Relaxed structures from a DFT study of an In vacancy near the interface of Al2O3 on cation-terminated In0.5Ga0.5As(001)

They can include metastable forms and reference structures, such as a clean host or a free molecule. Learned potentials proposed many of the starting structures, and made any amorphous part.

A periodic cell (Al58As48Ga28H2In27O98, charge +3), relaxed in r2SCAN:
261
Lattice="11.849 0 0 0 11.7451 0 0.4268 0.5867 31.418" pbc="T T T"
In 0.477 0.132 0.013
Ga 9.121 3.119 0.089
O 7.885 10.589 0.111
Ga 2.635 3.333 0.171
In 11.471 6.544 0.236
In 6.166 0.07 0.433
Ga 2.961 9.197 0.848
Ga 8.999 9.277 0.793
As 4.408 4.734 1.51
As 7.677 1.806 1.673
As 10.284 4.699 1.683
As 7.56 7.467 1.726
As 1.707 1.697 1.8
As 1.587 7.469 1.781
As 10.564 10.792 1.857
As 4.481 10.642 2.029
In 0.076 3.202 3.129
In 5.957 3.277 3.059
Ga 3.138 6.112 3.118
Ga 9.054 0.365 3.216
Ga 8.886 6.065 3.213
In 0.122 9.108 3.22
Ga 3.063 0.41 3.341
In 6.079 8.974 3.282
As 1.778 4.654 4.645
As 10.305 7.637 4.635
As 4.503 1.817 4.728
As 7.552 4.626 4.703
As 4.382 7.564 4.74
As 7.706 10.546 4.676
As 1.676 10.601 4.714
As 10.343 1.812 4.752
In 11.719 5.89 5.872
Ga 3.367 9.415 5.893
In 6.092 0.278 6.133
In 11.92 0.292 6.21
Ga 3.07 3.191 6.179
Ga 8.937 3.213 6.19
In 6.059 6.154 6.194
Ga 9.023 9.084 6.19
As 1.691 1.756 7.636
As 4.441 4.665 7.632
As 7.638 7.645 7.637
As 7.655 1.703 7.676
As 10.332 4.67 7.679
As 4.466 10.578 7.681
As 10.405 10.502 7.771
As 11.946 8.966 8.982
Ga 2.985 0.253 9.091
In 6.048 3.175 9.149
In 11.939 3.177 9.125
Ga 9.019 6.221 9.098
In 6.047 9.069 9.134
Ga 8.991 0.27 9.207
Ga 3.347 5.813 9.438
As 10.42 7.753 10.538
As 1.483 10.457 10.465
As 4.368 1.72 10.572
As 10.334 1.763 10.623
As 1.62 4.676 10.632
As 7.642 4.75 10.561
As 4.423 7.61 10.601
As 7.58 10.574 10.612
Ga 2.911 9.021 11.984
In 6.018 0.337 12.088
In 11.877 0.252 12.108
Ga 3.033 3.197 12.063
Ga 8.975 3.281 12.055
In 6.068 6.151 12.144
In 11.945 6.227 12.128
Ga 8.957 9.134 12.068
As 4.33 10.514 13.321
As 1.628 1.802 13.489
As 7.615 1.854 13.508
As 4.41 4.659 13.503
As 10.352 4.701 13.544
As 7.675 7.634 13.573
As 1.656 7.671 13.611
As 10.301 10.511 13.559
Ga 3.059 0.282 14.771
Ga 8.969 0.337 14.93
In 5.962 9.175 14.89
Ga 3.064 6.131 14.973
In 5.961 3.216 15.066
In 11.918 3.25 15.124
Ga 9.022 6.11 15.104
In 11.789 9.018 15.148
As 1.607 10.728 16.227
As 4.495 1.466 16.339
As 7.433 10.797 16.306
As 4.508 7.584 16.381
As 10.368 1.611 16.506
As 7.652 4.577 16.537
As 1.772 4.721 16.496
As 10.374 7.453 16.725
Ga 2.913 9.079 17.421
Ga 8.749 9.148 17.505
Ga 3.075 2.911 17.641
In 6.427 6.472 17.818
In 0.429 0.5 18.048
Ga 8.885 2.84 18.034
O 1.523 8.04 18.136
In 6.089 0.412 18.33
In 0.558 6.203 18.361
O 7.368 8.206 18.386
O 1.617 2.146 18.577
O 7.866 1.51 18.926
O 4.35 3.352 18.925
H 9.649 3.754 19.021
O 2.829 10.046 19.082
O 8.754 10.205 19.108
O 3.36 6.038 19.498
O 4.328 0.727 19.585
Al 1.362 9.015 19.59
O 5.747 10.294 19.669
O 0.75 4.632 19.776
Al 4.579 4.856 19.782
O 6.067 5.856 19.785
Al 7.238 9.33 19.776
O 11.507 9.351 19.82
O 11.678 11.778 19.961
Al 1.168 2.961 20.083
Al 10.204 10.663 20.132
Al 4.051 10.813 20.153
O 11.821 6.969 20.461
Al 4.395 2.262 20.583
Al 8.036 1.486 20.76
O 11.476 2.515 20.808
O 6.294 2.211 20.888
O 2.286 8.336 20.937
Al 3.117 6.829 20.995
O 9.596 0.501 21.117
O 2.625 2.939 21.083
O 7.212 8.228 21.193
Al 0.485 5.525 21.265
Al 11.024 8.353 21.328
O 4.775 4.037 21.363
Al 6.221 6.729 21.363
O 9.601 9.548 21.396
O 8.587 3.11 21.495
Al 11.44 0.87 21.654
O 3.214 10.626 21.793
Al 10.314 3.301 21.94
Al 6.731 3.699 21.905
O 7.364 11.931 21.919
O 2.152 5.674 21.994
O 4.572 6.938 21.979
O 4.327 1.198 22.164
O 10.984 4.92 22.236
O 1.275 0.933 22.384
Al 3.095 4.088 22.436
O 6.953 5.448 22.351
O 9.922 7.402 22.462
Al 8.518 8.562 22.495
O 0.36 9.066 22.508
Al 2.18 9.255 22.466
Al 6.004 1.091 22.616
Al 8.996 11.501 22.814
Al 2.895 12.106 22.821
O 10.879 11.45 23.038
O 11.035 2.31 23.231
O 6.538 2.704 23.354
Al 10.306 6.045 23.49
O 1.63 3.755 23.601
O 2.907 8.104 23.631
O 4.188 4.754 23.691
O 8.577 9.97 23.67
Al 1.076 2.067 23.791
Al 3.834 6.564 23.797
O 7.626 7.693 23.828
Al 11.832 10.231 23.811
O 8.847 1.18 23.953
Al 7.301 5.991 24.039
O 1.819 10.34 24.061
O 8.979 5.179 24.235
O 6.183 0.471 24.383
O 2.825 1.294 24.356
O 11.788 6.373 24.43
Al 7.342 1.792 24.609
Al 1.214 5.116 24.723
O 5.31 6.801 24.733
Al 10.339 1.67 24.883
Al 8.202 8.941 25.095
Al 2.433 8.989 25.094
O 12.117 1.461 25.231
Al 5.068 4.659 25.236
O 6.83 4.783 25.247
O 11.05 9.555 25.233
O 2.666 5.941 25.254
O 6.382 9.546 25.4
O 9.497 7.563 25.544
Al 8.563 4.137 25.698
Al 11.437 7.775 25.693
O 10.257 3.346 25.769
Al 3.719 1.468 25.877
Al 5.426 8.155 25.884
Al 6.095 11.226 25.852
O 4.653 3.032 25.97
O 7.845 2.52 26.088
O 1.278 8.321 26.217
O 3.761 8.759 26.217
O 9.777 0.493 26.266
O 1.061 4.31 26.307
O 4.595 11.812 26.555
O 8.623 9.691 26.704
Al 10.313 10.5 26.692
Al 0.765 1.049 26.835
O 4.567 5.362 26.913
Al 2.651 5.109 27.01
Al 9.405 6.641 27.04
O 11.168 6.569 27.035
O 2.418 1.495 27.124
Al 11.441 3.661 27.067
O 6.595 7.475 27.09
O 12.119 11.176 27.06
O 6.965 12.044 27.212
Al 8.482 1.256 27.349
O 8.764 5.023 27.252
Al 2.63 8.099 27.593
Al 4.89 3.67 27.733
O 11.588 2.077 27.88
O 1.955 6.452 27.985
Al 7.669 8.816 28.036
Al 5.625 6.33 28.124
O 3.129 3.816 28.215
O 10.85 9.442 28.216
Al 5.428 12.124 28.343
Al 12.141 6.201 28.417
O 4.194 7.572 28.42
O 4.941 2.107 28.488
O 6.311 4.609 28.484
O 8.894 7.439 28.466
O 6.122 9.714 28.484
O 8.877 2.642 28.557
Al 12.23 10.419 28.613
Al 3.106 1.965 28.744
Al 8.056 4.199 28.706
O 11.752 4.498 28.671
O 1.978 9.529 28.704
O 9.239 12.019 28.804
Al 10.523 1.437 29.195
O 3.727 11.917 29.154
Al 5.224 8.569 29.436
Al 10.027 8.451 29.452
O 8.477 9.466 29.548
O 11.461 7.16 29.668
O 11.754 11.785 29.713
O 6.202 7.105 29.758
Al 3.044 10.483 29.759
Al 8.064 11.125 29.751
O 6.528 12.036 29.832
O 1.768 2.168 29.951
Al 0.636 3.544 29.988
O 8.354 4.726 30.444
O 10.909 2.676 30.579
O 4.21 9.398 30.594
H 4.176 3.343 30.674
O 1.454 4.681 31.063
O 10.493 8.767 31.195
O 2.176 10.806 31.269
In 6.981 6.192 31.404

A periodic cell (Al58As48Ga28H2In27O98, charge +3), relaxed in r2SCAN:
261
Lattice="11.849 0 0 0 11.7451 0 0.4268 0.5867 31.418" pbc="T T T"
In 0.466 0.139 0.027
In 6.529 5.627 0
Ga 9.097 3.132 0.091
O 7.858 10.591 0.132
Ga 2.631 3.344 0.217
In 11.453 6.551 0.258
In 6.13 0.063 0.45
Ga 2.912 9.184 0.846
Ga 8.954 9.262 0.822
As 4.376 4.762 1.517
As 7.65 1.809 1.659
As 10.251 4.696 1.678
As 1.679 1.691 1.821
As 1.551 7.473 1.81
As 7.502 7.469 1.757
As 10.537 10.785 1.844
As 4.431 10.635 2.018
In 5.926 3.279 3.037
In 0.046 3.213 3.131
Ga 9.027 0.358 3.192
Ga 3.108 6.116 3.163
Ga 8.863 6.062 3.212
In 0.067 9.117 3.25
In 5.981 8.96 3.307
Ga 3.019 0.376 3.361
As 1.685 4.69 4.626
As 10.287 7.568 4.621
As 7.672 10.526 4.638
As 4.471 1.82 4.704
As 10.315 1.795 4.731
As 7.515 4.619 4.688
As 1.678 10.553 4.735
As 4.283 7.609 4.782
In 11.901 0.244 6.142
In 6.06 0.256 6.074
Ga 8.916 3.201 6.147
Ga 3.063 3.286 6.088
In 5.962 6.133 6.133
In 11.898 6.149 6.082
Ga 8.969 9.006 6.107
Ga 2.939 9.12 6.225
As 1.65 1.814 7.541
As 7.621 1.688 7.63
As 4.355 4.719 7.642
As 10.335 4.657 7.566
As 7.562 7.619 7.596
As 4.426 10.54 7.617
As 1.476 7.703 7.729
As 10.397 10.398 7.671
Ga 3.364 0.638 8.737
Ga 9.008 6.167 8.962
Ga 8.997 0.207 9.08
In 11.93 3.243 9.078
In 6.047 3.256 9.051
Ga 2.952 6.163 9.095
In 6.024 9.1 9.114
As 11.941 9.198 9.233
As 10.415 7.638 10.432
As 10.338 1.731 10.512
As 7.697 4.715 10.487
As 4.42 7.551 10.525
As 4.459 1.765 10.57
As 1.657 4.69 10.565
As 7.631 10.537 10.558
In 6.096 0.293 12.028
Ga 3.044 3.238 11.974
Ga 8.986 3.245 12.007
In 6.111 6.111 12.011
Ga 8.976 9.037 11.966
In 11.946 6.147 12.053
In 11.699 0.436 12.282
Ga 3.279 8.67 12.316
As 4.371 10.525 13.331
As 4.513 4.602 13.412
As 1.706 1.778 13.467
As 7.656 1.811 13.491
As 10.336 4.684 13.525
As 7.651 7.599 13.505
As 10.309 10.401 13.505
As 1.623 7.557 13.654
Ga 3.026 11.929 14.824
Ga 3.203 6.056 14.878
In 6.001 9.134 14.907
Ga 8.995 12.02 14.909
In 11.823 3.146 15.084
In 5.99 3.162 15.055
Ga 9.023 6.151 15.079
In 11.729 8.938 15.192
As 2.024 4.386 16.222
As 4.598 1.312 16.311
As 1.586 10.606 16.259
As 7.476 10.754 16.308
As 4.496 7.535 16.387
As 10.4 1.496 16.546
As 7.684 4.54 16.508
As 10.375 7.364 16.759
Ga 2.91 9.022 17.545
Ga 8.792 9.095 17.493
Ga 3.199 2.666 17.664
In 6.483 6.45 17.784
Ga 8.913 2.808 18.017
In 0.522 0.382 18.124
O 1.512 7.855 18.186
In 1.616 5.788 18.25
In 6.156 0.361 18.361
O 7.38 8.192 18.392
O 1.649 2.114 18.601
O 7.885 1.508 18.941
O 4.363 3.366 18.927
H 9.69 3.715 18.997
O 3.093 10.043 18.995
O 8.757 10.2 19.096
O 3.362 6.026 19.519
O 4.376 0.765 19.593
Al 0.931 8.411 19.734
O 5.853 10.364 19.72
O 0.802 4.657 19.794
Al 4.632 4.841 19.8
O 6.062 5.887 19.773
Al 7.278 9.327 19.775
O 11.296 9.291 19.82
O 11.683 11.736 20.013
Al 1.195 2.952 20.104
Al 10.152 10.702 20.146
Al 4.114 10.827 20.146
Al 4.432 2.268 20.619
O 11.903 7.111 20.657
Al 8.043 1.512 20.777
O 11.493 2.537 20.806
O 6.317 2.254 20.902
O 2.302 8.364 20.875
Al 3.147 6.874 21.05
O 9.603 0.55 21.117
O 2.651 2.949 21.094
O 7.218 8.24 21.204
Al 0.491 5.564 21.275
O 4.782 4.061 21.379
Al 6.248 6.739 21.362
O 8.6 3.142 21.506
Al 10.904 8.448 21.459
O 9.513 9.679 21.496
Al 11.443 0.886 21.672
O 3.248 10.653 21.784
Al 10.327 3.326 21.94
Al 6.779 3.712 21.938
O 7.373 11.958 21.932
O 2.175 5.687 21.981
O 4.606 6.954 21.973
O 4.346 1.219 22.187
O 10.96 4.971 22.204
O 1.284 0.955 22.388
O 6.965 5.468 22.363
Al 2.176 9.305 22.407
Al 3.101 4.1 22.452
O 9.845 7.456 22.502
O 0.347 9.157 22.497
Al 8.433 8.623 22.559
Al 6.018 1.099 22.651
Al 9 11.498 22.821
Al 2.905 12.118 22.83
O 10.877 11.492 23.064
O 11.046 2.344 23.23
O 6.55 2.718 23.377
Al 10.276 6.074 23.495
O 1.619 3.785 23.595
O 2.883 8.116 23.575
O 4.185 4.77 23.708
O 8.533 10.011 23.739
Al 1.085 2.087 23.801
Al 3.813 6.577 23.841
Al 11.854 10.296 23.844
O 8.855 1.202 23.949
O 7.584 7.725 23.871
O 1.844 10.378 24.044
Al 7.267 6.022 24.068
O 8.959 5.209 24.242
O 6.191 0.482 24.401
O 2.825 1.324 24.359
O 11.768 6.397 24.415
Al 7.357 1.797 24.63
Al 1.192 5.14 24.729
O 5.304 6.827 24.736
Al 10.337 1.688 24.888
Al 2.43 8.999 25.057
Al 8.179 8.964 25.148
O 12.116 1.465 25.229
Al 5.066 4.639 25.248
O 2.642 5.977 25.244
O 11.044 9.586 25.233
O 6.82 4.795 25.259
O 6.369 9.567 25.43
O 9.489 7.59 25.557
Al 8.561 4.157 25.708
Al 11.423 7.805 25.698
O 10.261 3.373 25.763
Al 3.707 1.475 25.893
Al 5.419 8.172 25.904
Al 6.088 11.244 25.875
O 4.65 3.029 25.979
O 7.85 2.541 26.097
O 1.271 8.342 26.184
O 3.748 8.771 26.185
O 9.765 0.514 26.273
O 1.055 4.328 26.305
O 4.582 11.821 26.564
O 8.615 9.713 26.736
Al 10.302 10.524 26.71
Al 0.751 1.067 26.845
O 4.551 5.368 26.901
Al 2.641 5.125 27.019
O 11.166 6.59 27.037
O 2.405 1.51 27.132
Al 11.433 3.685 27.079
Al 9.401 6.662 27.056
O 6.604 7.479 27.085
O 12.105 11.193 27.063
O 6.954 12.072 27.223
O 8.763 5.043 27.258
Al 8.476 1.277 27.369
Al 2.619 8.124 27.572
Al 4.876 3.68 27.745
O 11.568 2.095 27.875
O 1.945 6.479 27.971
Al 5.622 6.341 28.118
Al 7.66 8.83 28.063
O 3.117 3.833 28.217
O 10.844 9.457 28.226
Al 12.135 6.226 28.429
O 4.192 7.59 28.381
Al 5.419 12.139 28.363
O 4.925 2.12 28.498
O 6.299 4.622 28.471
O 8.889 7.455 28.482
O 6.104 9.716 28.483
O 8.862 2.664 28.56
Al 12.225 10.435 28.619
Al 8.044 4.219 28.714
O 11.757 4.52 28.677
O 1.975 9.546 28.679
Al 3.091 1.978 28.761
O 9.233 12.04 28.817
Al 10.526 1.451 29.209
O 3.717 11.928 29.163
Al 5.203 8.573 29.435
Al 10.02 8.468 29.471
O 8.468 9.488 29.558
O 11.467 7.191 29.677
O 11.748 11.802 29.712
O 6.181 7.11 29.751
Al 3.031 10.49 29.757
Al 8.064 11.146 29.777
O 6.52 12.045 29.839
O 1.742 2.175 29.943
Al 0.629 3.563 30.008
O 8.33 4.745 30.444
O 10.896 2.695 30.578
O 4.181 9.39 30.588
H 4.14 3.323 30.695
O 1.454 4.691 31.078
O 10.45 8.755 31.219
O 2.141 10.798 31.25

A periodic cell (Al58As48Ga28H2In27O98, charge +3), relaxed in r2SCAN:
261
Lattice="11.849 0 0 0 11.7451 0 0.4268 0.5867 31.418" pbc="T T T"
In 0.486 0.137 0.026
Ga 9.114 3.13 0.089
O 7.889 10.597 0.126
Ga 2.648 3.334 0.202
In 11.478 6.562 0.251
In 6.156 0.064 0.446
Ga 8.988 9.268 0.813
Ga 2.945 9.182 0.851
As 4.4 4.747 1.507
As 7.675 1.804 1.663
As 10.283 4.698 1.668
As 7.547 7.464 1.742
As 1.71 1.689 1.817
As 1.585 7.465 1.809
As 10.57 10.78 1.843
As 4.474 10.627 2.022
In 5.941 3.267 3.037
In 0.081 3.222 3.121
Ga 9.055 0.345 3.188
Ga 3.139 6.094 3.16
Ga 8.898 6.057 3.207
In 0.114 9.122 3.248
In 6.046 8.957 3.3
Ga 3.054 0.373 3.355
As 1.724 4.665 4.641
As 10.333 7.569 4.619
As 4.501 1.81 4.712
As 10.353 1.784 4.706
As 7.545 4.609 4.68
As 4.34 7.601 4.748
As 7.722 10.521 4.658
As 1.724 10.555 4.731
In 6.091 0.249 6.085
In 0.124 0.289 6.135
Ga 3.079 3.239 6.125
Ga 8.933 3.158 6.115
In 5.987 6.119 6.12
In 0.124 6.184 6.071
Ga 9.078 9.037 6.122
Ga 3.057 9.148 6.191
As 10.4 4.622 7.519
As 7.659 1.67 7.643
As 1.708 1.774 7.595
As 4.39 4.699 7.638
As 7.61 7.648 7.596
As 4.482 10.564 7.604
As 1.605 7.733 7.669
As 10.513 10.441 7.696
Ga 8.703 5.816 8.704
Ga 3.053 0.262 8.99
Ga 9.057 0.213 9.112
In 5.981 3.145 9.057
In 11.912 3.156 9.082
Ga 3.013 6.179 9.072
In 5.973 9.049 9.112
As 11.89 8.945 9.194
As 1.596 10.472 10.38
As 4.381 1.69 10.54
As 1.669 4.669 10.505
As 7.623 4.659 10.525
As 7.601 10.529 10.544
As 10.354 1.705 10.579
As 4.389 7.563 10.551
Ga 2.964 9.02 11.915
In 6.029 0.317 12.049
Ga 3.043 3.191 11.983
Ga 8.989 3.194 12
In 6.044 6.149 11.998
In 11.942 11.952 12.01
In 0.382 5.863 12.386
Ga 8.628 9.382 12.396
As 4.334 10.498 13.311
As 1.632 1.779 13.448
As 4.478 4.625 13.411
As 7.626 1.822 13.5
As 10.273 4.669 13.561
As 7.575 7.573 13.582
As 1.675 7.715 13.603
As 10.352 10.539 13.558
Ga 3.029 11.976 14.762
Ga 3.187 6.134 14.857
In 5.902 9.174 14.944
Ga 8.985 0.347 14.964
In 5.955 3.183 15.049
In 11.819 3.106 15.1
Ga 9.021 6.173 15.151
In 11.693 8.939 15.177
As 2 4.441 16.198
As 1.574 10.632 16.203
As 4.571 1.331 16.305
As 7.45 10.773 16.307
As 4.462 7.557 16.434
As 7.657 4.547 16.514
As 10.402 1.508 16.61
As 10.373 7.399 16.799
Ga 2.863 9.073 17.542
Ga 8.768 9.126 17.501
Ga 3.184 2.709 17.645
In 6.47 6.463 17.791
Ga 8.903 2.831 18.041
In 0.592 0.345 18.153
O 1.498 7.88 18.189
In 1.609 5.813 18.251
In 6.142 0.372 18.356
O 7.362 8.206 18.393
O 1.646 2.133 18.591
O 7.874 1.516 18.945
O 4.354 3.385 18.918
H 9.634 3.768 19.026
O 2.981 10.116 18.998
O 8.732 10.214 19.114
O 3.356 6.041 19.521
O 4.371 0.777 19.592
Al 0.939 8.444 19.742
O 5.8 10.347 19.701
O 0.796 4.673 19.791
Al 4.625 4.854 19.8
O 6.057 5.899 19.778
Al 7.246 9.338 19.777
O 11.287 9.303 19.817
O 11.685 11.744 20.022
Al 1.188 2.967 20.096
Al 10.144 10.715 20.148
Al 4.076 10.842 20.136
Al 4.426 2.281 20.616
O 11.915 7.132 20.661
Al 8.038 1.519 20.778
O 11.49 2.548 20.803
O 6.313 2.264 20.904
O 2.316 8.381 20.877
O 9.602 0.561 21.119
O 2.644 2.959 21.089
Al 3.145 6.882 21.055
O 7.212 8.253 21.207
Al 0.489 5.578 21.274
O 4.775 4.071 21.377
Al 6.246 6.747 21.368
O 8.597 3.149 21.51
Al 10.905 8.462 21.46
O 9.517 9.696 21.507
Al 11.442 0.899 21.676
O 3.242 10.667 21.786
Al 10.325 3.337 21.939
Al 6.779 3.719 21.94
O 7.367 11.959 21.925
O 2.172 5.695 21.983
O 4.605 6.959 21.979
O 4.342 1.234 22.185
O 10.958 4.982 22.201
O 1.284 0.965 22.39
O 6.964 5.475 22.365
Al 2.18 9.315 22.414
Al 3.099 4.108 22.45
O 9.846 7.466 22.499
O 0.351 9.172 22.492
Al 6.015 1.106 22.646
Al 8.433 8.632 22.559
Al 9 11.5 22.818
Al 2.905 12.131 22.83
O 10.877 11.503 23.071
O 11.046 2.352 23.227
O 6.547 2.723 23.378
Al 10.276 6.085 23.496
O 1.62 3.792 23.594
O 2.886 8.122 23.58
O 4.186 4.773 23.708
O 8.531 10.017 23.743
Al 1.086 2.096 23.802
Al 3.817 6.582 23.844
Al 11.856 10.304 23.844
O 8.853 1.206 23.944
O 7.59 7.729 23.87
Al 7.268 6.027 24.07
O 1.845 10.381 24.05
O 8.962 5.214 24.242
O 6.19 0.485 24.396
O 2.828 1.329 24.361
O 11.773 6.404 24.412
Al 7.356 1.801 24.628
Al 1.195 5.147 24.728
O 5.311 6.831 24.735
Al 10.339 1.687 24.882
Al 2.433 9.003 25.063
Al 8.185 8.966 25.149
O 12.119 1.47 25.227
Al 5.072 4.633 25.245
O 2.646 5.982 25.245
O 11.049 9.587 25.231
O 6.824 4.795 25.257
O 6.374 9.567 25.432
O 9.495 7.59 25.556
Al 8.566 4.158 25.705
Al 11.429 7.808 25.699
O 10.265 3.372 25.76
Al 3.715 1.472 25.892
Al 5.425 8.173 25.906
Al 6.094 11.245 25.871
O 4.659 3.025 25.977
O 7.854 2.542 26.095
O 1.275 8.345 26.19
O 3.753 8.771 26.188
O 9.771 0.513 26.265
O 1.061 4.329 26.302
O 4.589 11.819 26.562
O 8.623 9.713 26.737
Al 10.309 10.525 26.708
Al 0.759 1.067 26.84
O 4.559 5.365 26.898
Al 2.649 5.123 27.018
O 11.173 6.587 27.033
O 2.413 1.505 27.131
Al 11.439 3.682 27.074
Al 9.408 6.66 27.053
O 6.613 7.478 27.083
O 12.113 11.193 27.059
O 6.963 12.07 27.218
O 8.768 5.042 27.257
Al 8.485 1.277 27.364
Al 2.627 8.122 27.575
Al 4.885 3.676 27.743
O 11.576 2.093 27.872
O 1.953 6.476 27.971
Al 5.631 6.337 28.115
Al 7.67 8.827 28.063
O 3.126 3.828 28.213
O 10.855 9.453 28.219
Al 12.143 6.221 28.424
O 4.202 7.586 28.38
Al 5.432 12.135 28.362
O 4.936 2.115 28.495
O 6.307 4.619 28.47
O 8.9 7.453 28.48
O 6.115 9.713 28.481
O 8.869 2.659 28.559
Al 12.235 10.433 28.615
Al 8.053 4.215 28.713
O 11.765 4.515 28.674
O 1.985 9.544 28.684
Al 3.102 1.972 28.758
O 9.25 12.034 28.808
Al 10.54 1.445 29.207
O 3.73 11.924 29.163
Al 5.216 8.569 29.433
Al 10.034 8.466 29.465
O 8.481 9.484 29.559
O 6.194 7.107 29.749
O 11.474 7.183 29.674
O 11.764 11.798 29.711
Al 3.044 10.486 29.761
Al 8.082 11.144 29.773
O 6.538 12.041 29.836
O 1.754 2.171 29.941
Al 0.642 3.559 30.002
O 8.344 4.74 30.443
O 10.91 2.691 30.575
O 4.197 9.387 30.587
H 4.158 3.319 30.679
O 1.472 4.686 31.07
O 10.487 8.772 31.203
O 2.167 10.797 31.262
In 6.973 6.21 31.414
